DFT results

compound	space group	system	theory	mean Fermi velocity [×10⁵ m/s]
Y₃Zn₁₁	Immm	crystal structure from r²SCAN, cell edges a, b, c in order of increasing length	PBEsol	5.35